When unstrained SiO2 (amorphous) is measured, the electronic permittivity is 2.25. Within DFT-PBEsol, SiO<sub>2</sub> (space group No. 182) (+3.38% shear deformation between [11-20] and [1-100]) (remark: doubtful: the cells may differ in a second way, such as a distortion that only some of them made, so their differences needn't come from the stated change) is found to have a ⟨ε<sub>∞</sub>⟩ of 2.184.
Within MACE-MPA-0+D3(BJ) (machine-learned potential), InGa7Se6S2 (space group P3m1) (-2% uniaxial strain along [11-20]) is found to have a cell volume per atom of 24.3 A^3/atom.
KSrZr<sub>2</sub>O<sub>6</sub> (space group No. 123) was studied in DFT-r2SCAN, where its formation energy equals -3.10 eV atom⁻¹.
SnSi6C7 (space group R3m) was studied in PET-OMAD-S (machine-learned potential), where its cell volume per atom equals 11.1 A^3/atom.
MoP<sub>4</sub> (space group No. 15) was studied in optB88-vdW, where its average DOS within approximately ±0.2 eV of the Fermi level equals 0.097 states/eV per atom.
Within DFT (LDA), Zr2Sn (space group I4/mmm) is found to have an average DOS within approximately ±0.2 eV of the Fermi level of 0.847 states/eV per atom and a mean Fermi speed of 3.138 10⁵ m/s.
Within rVV10, VS2 (space group R-3m) (-1.6% biaxial strain in the (0001) plane) is found to have an average DOS within approximately ±0.2 eV of the Fermi level of 0.749 states/eV per atom, a mean Fermi speed of 3.010 10⁵ m/s, a strain energy E<sub>s</sub> of 9.229 meV per atom and a direction-averaged in-plane stress σ<sub>ip</sub> (positive for tension) of -3.059 GPa.
Ca4AlGa3O10 (space group Fmm2) was studied in DFT (LDA) (remark: doubtful: it includes the strain energy of another functional's geometry), where its formation energy equals -2.84 eV atom⁻¹.
Within r²SCAN+D3(BJ), BiAs3S2Te4 (space group R3m) (on the lattice of BiSb3S2Te4) is found to have a frequency of the lowest Γ-point optical mode (negative values denote imaginary frequencies) of -132.4 cm-1.
Na<sub>2</sub>LaBiTe<sub>3</sub>S (space group No. 6) was studied in DFT-PBEsol, where its theoretical VBM–CBM gap equals 1.46 eV.
W<sub>3</sub>Mo<sub>3</sub>Al<sub>2</sub> (space group No. 155) was studied in PET-OMAD-S (machine-learned potential), where its cell volume per atom equals 15.0 A^3/atom.
SrHfAs<sub>2</sub>O<sub>8</sub> (space group No. 164) was studied in AM05+U, where its direction-averaged hole mass m<sub>h</sub> (harmonic mean) equals 2.251 m₀.